First-principles data

Calculations on Si-site Be complexed with C-site F in 4H-SiC (4H polytype, charge 0, spin 1/2, on the hexagonal site of Si and the quasi-cubic site of C, about C1 symmetry, nucleus: Si with 4 C at 1.84 to 1.91 Å, 3.12 Å from the atom with the most spin) with r2SCAN on HSE06 geometries (remark: this charge is never the stable one) yield a net spin on the atom (in its Voronoi cell) of 0.015 electrons.